{"formula": "amorphous gallium zinc oxide with an atomic Ga:Zn ratio of 2:1", "case": "Zn atom (bonded to 4 O; to 5 O without the defect; 2.12 Å from the defect) at an O vacancy (charge 0; the missing O was bonded to 2 Ga and 1 Zn; nearest metals Ga at 1.4 Å, Ga at 1.5 Å, Zn at 2.1 Å, Zn at 3.1 Å and Ga at 3.1 Å)", "xc": "DFT-r2SCAN", "remark": "not checked against measurements; a learned potential made the glass; with the core hole its sign may differ", "initial-state ΔBE(Zn 1s) vs. the Zn mean in the defect-free film [eV]": 0.60, "initial-state Zn 1s core-level binding energy shift relative to the same atom in the defect-free structure [eV]": 0.41}
{"formula": "one P atom on free-standing monolayer 1H-WS2 with two S vacancies, one in each face and as close as they can be", "xc": "RPBE-D3(0) on r²SCAN+rVV10 geometries", "remark": "r2SCAN+rVV10 missed the one such barrier measured; bonds of the sheet break open; only between two bound sites, not for getting free; leaving the opening costs more; partly strain, at r2SCAN+rVV10's lattice constant", "penetration barrier through the sheet from the landing site [eV]": 2.48}
{"formula": "non-crystalline In–Ga–Zn oxide with [In]:[Ga]:[Zn] = 4:2:3", "case": "H atom (neighbours Ga at 1.68 Å (which has 2 O), Zn at 1.91 Å (4 O); nearest O at 2.64 and 2.94 Å) at an O vacancy holding one H (charge 0; as H on metal; the missing O was bonded to 1 In, 1 Ga and 1 Zn; nearest metals Ga at 2.1 Å, Zn at 2.2 Å, In at 2.5 Å, Zn at 3.0 Å and Zn at 3.5 Å)", "xc": "LAK on r²SCAN geometries", "remark": "a learned potential made the glass; it may ionize in a larger cell; this form is never the stable one in HSE06", "site-projected s spin magnetisation (PAW sphere) [electrons]": 0.022}
{"formula": "FE KNbO3 (tetragonal, P4mm, (001) orientation) contacted on both sides by TiN(001) electrodes shorted together", "case": "16 cation planes thick, ending in NbO2 below and KO above, rock-salt TiN strained to fit the film, started as one domain, polarized toward the top interface, polarity named as it started", "xc": "r²SCAN+rVV10", "remark": "not checked against measurements", "bulk-averaged out-of-plane polar cation–anion offset Δz_bulk [Å]": 0.14}
{"formula": "F-adsorbed Cu(100) (θ = 3.9 F/nm², initially adsorbate-free surface)", "case": "reaction F(g) → F(surface), 1.01 nm² cell", "xc": "r²SCAN+rVV10", "remark": "this method missed its lab check", "mean reaction energy between zero coverage and this coverage [eV]": -4.17}
{"formula": "AlN", "case": "Y_Al–Ge_Al pair, charge 0, spin 1/2, about C1 symmetry, nucleus: N with 2 Al at 1.83 to 1.84 Å, 1 Ge at 1.91 Å and 1 Y at 2.19 Å, 1.91 Å from the atom with the most spin", "xc": "DFT-HSE06", "remark": "this charge is never the stable one", "smallest-magnitude principal value of the ¹⁴N hyperfine tensor [MHz]": 38.4, "nitrogen-14 hyperfine interaction tensor eigenvalue with the middle absolute value [MHz]": 38.9, "A(¹⁴N) principal value (largest in magnitude) [MHz]": 56.6, "core spin-polarisation contribution to the ¹⁴N Fermi contact term [MHz]": -5.26}
{"formula": "splitting of surface-bound SiCl4 into adsorbed SiCl3 and one chlorine adatom on the silicon-terminated (112) face of tetragonal WSi2 precovered with 7.2 nitrogen atoms per square nanometer", "case": "1.24 nm² cell", "xc": "harmonic transition-state theory on optB88-vdW//rev-vdW-DF2", "remark": "the same calculation in rev-vdW-DF2 missed its lab check on clean surfaces' barriers; the barrier may be too high, as the path starts above the reactants' lowest state; the saddle has no imaginary mode on a rigid slab; the surface itself rearranges; the layer rearranges into a higher form than its reference, and a lower one may exist", "log10(sr) at 300 °C, with sr the reactive sticking coefficient without blocking by the layer": -9.1}
{"formula": "α-quartz GeO2", "sg": "P3121, #152", "case": "Cl_i diffusion, path: the lowest for long-range travel along one line, charge -1", "xc": "DFT-HSE06", "remark": "a rival form or path lies close; not checked against measurements", "lowest principal value of the elastic dipole difference, saddle point minus orientation-averaged ground state (positive = expansive) [eV]": -1.5, "middle principal value of the elastic dipole difference between the transition state and the orientational average of the ground state, positive for expansion [eV]": 0.6, "ΔP_max, largest principal elastic dipole of the transition state after subtracting the orientation-averaged ground-state dipole (positive for dilatation of the crystal) [eV]": 1.9}
{"formula": "P21/c ZrO2 with 6.25% of the cations replaced by La and 6.25% by Nb", "case": "clamped to the polar phase's (001) plane at +2% biaxial strain, in its own lowest orientation, one quasi-random Zr28La2Nb2O64 cell", "xc": "HSE06 on r²SCAN+rVV10 geometries", "remark": "not checked against measurements", "energy relative to the polar orthorhombic Pca2_1 film [meV per formula unit]": -77.6}
{"formula": "conversion of surface-bound cyclo[C(O)CCH2CHCHCHCHCH] to cyclo[C(O)CCH2CHCHCCHCH] by O adatoms, with OH* as co-product, on Rh(100)", "xc": "r²SCAN+rVV10//rev-vdW-DF2", "remark": "the same calculation in rev-vdW-DF2 missed its lab check; a lower path, on which other bonds change too, may exist", "ΔE‡ from the separately adsorbed reactants [eV]": 1.45}
{"formula": "amorphous In-Ga-Zn oxide (In:Ga:Zn = 2:1:3)", "case": "Ga atom (bonded to 4 O at 1.84 to 1.90 Å), defect-free, quenched sample 5", "xc": "HSE06 on r²SCAN geometries", "remark": "such values missed their lab check; a learned potential made the glass", "C_Q (e²qQ/h) of ⁷¹Ga [MHz]": -12.8}
{"formula": "dissociation of adsorbed CH3OH into adsorbed CH3O and H on Mo/Si-terminated tetragonal MoSi2(110)", "xc": "r²SCAN+rVV10//rev-vdW-DF2", "remark": "not checked against measurements", "reaction energy with each species adsorbed separately [eV]": -0.26}
{"formula": "monoclinic HfO2", "sg": "P21/c", "case": "Sn on Hf's site next to Ti on Hf's site, charge -1, spin 1/2, about C1 symmetry, nucleus: O with 3 Hf at 2.11 to 2.22 Å and 1 Ti at 2.19 Å, 2.19 Å from the atom with the most spin", "xc": "DFT-HSE06", "smallest-magnitude principal value of the ¹⁷O hyperfine tensor [MHz]": -2.05, "¹⁷O A-tensor eigenvalue of intermediate magnitude [MHz]": 2.72, "¹⁷O principal hyperfine coupling constant (largest in magnitude) [MHz]": 3.55, "core-polarization contribution to the ¹⁷O isotropic hyperfine coupling constant [MHz]": 0.16}
{"formula": "Ta(CH3O)5(NH3)(ads) → Ta(CH3O)5(NH2)(ads) + H(ads) on ε-TaN(10-11) (N termination)", "xc": "harmonic transition-state theory on RPBE//rev-vdW-DF2", "remark": "the barrier may be too low, as DFT didn't follow the whole path", "log10(k1/s⁻¹), forward step, T = 200 °C": 2.2, "log10(k1/s⁻¹), forward step, T = 300 °C": 4.0, "log10(k1/s⁻¹), forward step, T = 400 °C": 5.3, "300 °C reverse rate constant per site at unit coverages, log10(k/s⁻¹)": 3.1}
{"formula": "NH/TiN(111) (1 ML, bulk-continuation N sites)", "case": "C atom (in C9H21O3Ti; bonded to 3 H and C; one of 6 alike) of the adsorbed product of the step N-H* + Ti(OiPr)4 → N-Ti(OiPr)3* + iPrOH, coverage 1.08 per nm²", "xc": "r²SCAN ΔSCF on r²SCAN+rVV10 geometries", "remark": "not checked against measurements; an idealized termination; the product may have lower forms; the hole is probably overscreened in this small cell", "core-level C 1s binding-energy shift (relative to C bonded to 3 H and C in gaseous Ti(OiPr)4, after adding the adsorbate-free surface's work function) [eV]": -1.41, "final-state (screening) part of the C 1s shift (relative to C bonded to 3 H and C in gaseous Ti(OiPr)4, after adding the adsorbate-free surface's work function) [eV]": -1.26}
{"formula": "gas-phase abstraction from the vanadium complex V(N(CH3)2)4 by H, yielding V(CH3NCH2)(N(CH3)2)3 and H2", "xc": "ωB97X-D3(BJ)", "remark": "a ground state's spin is unsure", "q_V (Hirshfeld, product 1) [e]": 0.36}